Crystal  Case  Theory  Average Te–host bond length in the topmost atomic layer [Å]  Average Te–host bond length for Te in the second atomic layer [Å]  Mean Te–host bond length in the third atomic layer (between the dimer rows) [Å]  ⟨d(Te–host)⟩, layer 4, between dimer rows [Å]  Mean tellurium–host bond length in the fourth atomic layer under a dimer row [Å]  Mean bond length ⟨d(Te–host)⟩ for Te at a site in the 6th atomic layer [Å]
Cl-covered Ge(001)-2×1  neutral Te atom on Ge's site, 1.28 nm² cell  r2SCAN+rVV10  2.68  2.67  2.74  2.75  2.71  2.73